First-principles data

| Formula | Symmetry | System | Theory | Result |
|---|---|---|---|---|
| SrSi | Cmcm | lattice fixed to that of CaSi | DFT-PBEsol | mean NN distance 2.727 Å; Sr-site bond length averaged over the 15 nearest neighbours 3.440 Å |
| Sc2GaN3 | I4/mmm | lattice fixed to that of Sc2AlN3 | DFT-PBEsol | mean NN distance 2.125 Å; Ga-site bond length averaged over the 6 nearest neighbours 2.168 Å |
| rock-salt SrSe | - | -2.4% [110] uniaxial strain, lateral dimensions fixed | DFT-PBEsol | mean NN distance 3.061 Å; shortest Sr–X distance (X in the first shell) 3.061 Å; distance from strontium to the furthest atom in its first coordination sphere 3.098 Å |
| W2Al3 | I4/mmm | lattice fixed to that of Ru2Al3 | DFT-PBEsol | mean NN distance 2.593 Å; W-site bond length averaged over the 14 nearest neighbours 2.768 Å |
| Li2CN2 | I4/mmm | sheared by +5.4% between the [100] and [001] axes | DFT-PBEsol | mean NN distance 1.563 Å; shortest N–X distance (X in the first shell) 1.235 Å; distance from nitrogen to the furthest atom in its first coordination sphere 1.235 Å |
| Hf3MoN4 | P-6m2 | on the lattice of Hf3ZrN4 | DFT-PBEsol | mean NN distance 2.248 Å; Mo-site bond length averaged over the 6 nearest neighbours 2.227 Å |
| WRuN | P4/nmm | lattice fixed to that of TaRuN | DFT-PBEsol | mean NN distance 2.142 Å; W-site bond length averaged over the 5 nearest neighbours 2.167 Å |
| w-BN | P63mc | -3.6% biaxial strain in the (10-10) plane, other dimensions held | DFT-PBEsol | mean NN distance 1.520 Å; shortest B–X distance (X in the first shell) 1.520 Å; distance from boron to the furthest atom in its first coordination sphere 1.543 Å |
| PdB | Pnma | lattice fixed to that of CoB | DFT-PBEsol | mean NN distance 1.914 Å; Pd-site bond length averaged over the 7 nearest neighbours 2.098 Å |
| InScAl2N4 | I-4 | lattice fixed to that of InGaAl2N4 | DFT-PBEsol | mean NN distance 1.922 Å; Sc-site bond length averaged over the 4 nearest neighbours 2.053 Å |
| L21 HfNi2Ga | - | lattice fixed to that of TaNi2Ga | DFT-PBEsol | mean NN distance 2.557 Å; Hf-site bond length averaged over the 8 nearest neighbours 2.557 Å |
| NiAs-type SnCu | P63/mmc | +2.4% biaxial strain in the (0001) plane, other dimensions held | DFT-PBEsol | mean NN distance 2.611 Å; shortest Sn–X distance (X in the first shell) 2.736 Å; distance from tin to the furthest atom in its first coordination sphere 2.736 Å |
| Ge3Si | P-4m2 | +4.5% [001] uniaxial strain, lateral dimensions fixed | DFT-r2SCAN | mean NN distance 2.456 Å; shortest Si–X distance (X in the first shell) 2.446 Å; distance from silicon to the furthest atom in its first coordination sphere 2.446 Å |
| ScAuO2 | P6_3/mmc | lattice fixed to that of ScAgO2 | DFT-PBEsol | mean NN distance 2.062 Å |
| AlB2-type TiB2 | P6/mmm | +2.4% uniaxial strain along [1-100], other dimensions held | DFT-PBEsol | mean NN distance 1.959 Å; shortest Ti–X distance (X in the first shell) 2.367 Å; distance from titanium to the furthest atom in its first coordination sphere 2.393 Å |
| BAsO4 | I-4 | on the lattice of BPO4 | DFT-PBEsol | mean NN distance 1.506 Å; As-site bond length averaged over the 4 nearest neighbours 1.706 Å |